{"formula": "bare Mo(110) slab", "case": "inhibitor layer of bis(dimethylamino)dimethylsilane (bound by SiMe2(NMe2)2 → SiC6H17N2* + ½ H2), 1.54 nm² cell", "xc": "r2SCAN+rVV10", "remark": "this method missed its lab check on layers' densities and losses; its electronic state is in doubt; the full layer is bonded otherwise than a lone molecule", "differential reaction energy per molecule between coverages of 2 and 2.6 nm⁻² [eV]": 0.67}